Ge5Si9 (space group R3m), -1.5% biaxial strain in the (10-10) plane by Tersoff (force field) => cell volume per atom 20.5 A^3/atom
Ga6P4SbAs (space group Pm) by MACE-MPA-0 (machine-learned potential) => cell volume per atom 22.6 A^3/atom
ZnCdMg2O4 (space group P4/mmm), under an applied pressure of 3 GPa by PBEsol => cell volume per atom 10.5 A^3/atom
MoWSe2Te2 (space group P3m1), under biaxial strain of +1.5% in the (0001) plane by r2SCAN+rVV10 => cell volume per atom 23.6 A^3/atom